Relaxed structures from a DFT study of a recoiling P atom in GaP (F-43m); bonded to 4 Ga, 144-atom cell at 0 K, 26° from pointing at a bonded neighbour, on a line that passes 1.0 Å from the Ga atom 2.1 Å ahead

They can include metastable forms, forms that only their symmetry keeps from distorting, and reference structures, such as a clean host or a free molecule. Many lattices were held, and may come from another functional. Learned potentials proposed many of the starting structures, and made any amorphous part.

A supercell after a recoil (72 Ga and 72 P atoms), relaxed in r2SCAN:
144
Lattice="10.9336 -8.2002 -8.2002 10.9336 -8.2002 8.2002 -10.9336 -8.2002 8.2002" pbc="T T T"
Ga 10.964 -8.275 -8.07
P 9.572 -9.646 -6.728
Ga 10.935 -10.997 -5.36
Ga 8.268 -8.27 -5.32
P 9.572 -12.375 -3.989
P 12.302 -9.661 -3.993
P 6.881 -9.614 -3.957
Ga 5.492 -13.716 -2.606
Ga 16.422 -13.716 -2.608
Ga 13.666 -11.079 -2.647
Ga 8.231 -11.008 -2.603
Ga 5.488 -8.269 -2.59
Ga 10.984 -8.309 -2.581
P 9.529 -15.126 -1.256
P 15.071 -15.107 -1.251
P 12.293 -12.498 -1.334
P 4.119 -15.07 -1.237
P 6.859 -12.359 -1.231
P 4.119 -9.623 -1.229
P 9.598 -9.631 -1.224
P 6.855 -6.881 -1.243
P 4.108 -4.16 -1.244
Ga 11.077 -11.005 0.002
Ga 10.913 -16.456 0.135
Ga 16.459 -16.455 0.106
Ga 5.48 -16.429 0.143
Ga 13.692 -13.758 0.11
Ga 2.737 -13.717 0.135
Ga 8.25 -13.702 0.133
Ga -0.005 -10.969 0.137
Ga 5.478 -10.995 0.127
Ga 2.742 -8.254 0.111
Ga 8.2 -8.262 0.117
Ga 0.019 -5.501 0.103
Ga 5.48 -5.517 0.126
Ga 2.765 -2.786 0.139
P 13.149 -9.863 0.664
P 4.112 -17.798 1.507
P 9.535 -17.798 1.523
P 15.074 -17.805 1.487
P 1.38 -15.093 1.501
P 6.859 -15.062 1.508
P 12.309 -15.103 1.486
P 17.833 -15.126 1.508
P 15.139 -12.497 1.507
P -1.349 -12.359 1.504
P 4.108 -12.347 1.493
P 9.672 -12.305 1.456
P 1.378 -9.623 1.492
P 6.854 -9.627 1.486
P -1.353 -6.873 1.471
P 4.12 -6.91 1.464
P 1.388 -4.159 1.487
Ga 13.81 -11.009 2.739
Ga 10.959 -13.72 2.847
Ga 8.278 -10.963 2.818
Ga 0.006 -8.252 2.836
Ga 5.483 -8.257 2.846
Ga 2.756 -5.552 2.829
Ga -2.733 -5.523 2.837
Ga 5.462 -19.157 2.901
Ga 10.922 -19.154 2.872
Ga 16.446 -19.153 2.859
Ga 2.74 -16.45 2.89
Ga 8.15 -16.457 2.928
Ga 13.683 -16.456 2.856
Ga 16.452 -13.81 2.896
Ga 0.024 -13.718 2.868
Ga 5.479 -13.696 2.863
Ga -2.71 -10.984 2.875
Ga 2.74 -10.996 2.87
P 12.352 -12.307 4.14
P 9.715 -9.555 4.098
P 9.561 -20.524 4.237
P 12.308 -17.807 4.232
P 4.117 -15.06 4.232
P 9.574 -15.071 4.226
P -4.082 -12.369 4.224
P 6.89 -12.325 4.199
P -1.352 -9.605 4.225
P 4.113 -9.621 4.216
P -4.133 -6.889 4.176
P 1.382 -6.917 4.196
P 6.848 -6.894 4.218
P 4.113 -4.208 4.178
P 15.088 -20.484 4.263
P 6.747 -17.772 4.33
P -1.303 -15.089 4.267
P 15.052 -15.124 4.252
P 1.372 -12.367 4.268
Ga 11 -10.954 5.537
Ga 8.278 -8.244 5.532
Ga 10.916 -21.86 5.646
Ga 8.174 -19.162 5.606
Ga 13.672 -19.158 5.61
Ga 10.934 -16.439 5.595
Ga -2.712 -13.716 5.593
Ga 2.789 -13.718 5.623
Ga 8.223 -13.696 5.599
Ga 13.684 -13.7 5.557
Ga -5.462 -11.009 5.588
Ga 5.508 -10.972 5.559
Ga 0.017 -10.948 5.59
Ga -2.771 -8.268 5.567
Ga 2.751 -8.254 5.588
Ga -0.035 -5.609 5.554
Ga 5.288 -16.423 5.794
P 12.317 -15.07 6.938
P -1.394 -12.279 6.935
P 9.614 -12.315 6.916
P 6.89 -9.613 6.908
P 9.612 -23.314 6.96
P 6.905 -20.613 6.967
P 12.314 -20.523 6.983
P 9.567 -17.806 6.964
P 6.848 -15.057 6.959
P 4.117 -12.31 6.955
P -4.129 -9.612 6.952
P 1.377 -9.603 6.972
P 12.337 -9.624 6.96
Ga 3.993 -18.02 7.082
P 1.363 -15.079 7.104
Ga 8.249 -21.956 8.33
Ga 5.524 -19.281 8.337
Ga 8.188 -16.447 8.333
Ga 5.445 -13.722 8.282
Ga -0.055 -13.596 8.312
Ga 2.75 -10.954 8.336
Ga 8.206 -11.001 8.292
Ga -2.754 -10.947 8.336
P 1.967 -15.942 9.101
P -1.439 -14.975 9.643
P 6.862 -17.855 9.7
P 3.963 -15.083 9.709
P 6.814 -12.368 9.68
P -4.122 -12.31 9.694
P 1.369 -12.308 9.709
Ga 5.448 -16.511 11.024
Ga 0.01 -16.08 11.064
Ga -2.783 -13.656 11.084
Ga 2.767 -13.596 11.129
P 4.097 -17.832 12.416
P 1.435 -14.975 12.512
Ga 2.763 -16.455 13.815
